Computed values

[DFT (PBEsol)] V8Co(110) slab in I4/mmm, No. 139, t_film = 12.3 Å: surface energy = 2.99 J/m²
[r2SCAN+rVV10] Mn2AlSi(100) slab in I4/mmm, No. 139, t_film = 7.5 Å: surface energy = 1.72 J/m²
[DFT (LDA)] Zr2Ti2C3N(11-20) slab in R-3m, No. 166, t_film = 4.7 Å (remark: doubtful: it includes the strain energy of another functional's geometry): surface energy = 3.67 J/m²
[PBEsol+SOC] Ag2MnCr2S6(110) slab in C2/m, No. 12, t_film = 10.1 Å (remark: doubtful: it includes the strain energy of another functional's geometry): surface energy = 0.74 J/m²